Calculated properties

| Crystal | Symmetry | Case | Functional | Calculated gap between filled and empty levels [eV] |
|---|---|---|---|---|
| lithium niobite (LiNbO2) | - | Pt on the Nb site, 1 out of 8 | r2SCAN+D3(BJ)-ATM | 0.074 |
| HfZr2TiSe8 | P3m1 | In substituting for Zr (site 1 of 2), 1 in 8 | optB88-vdW | 0.000 |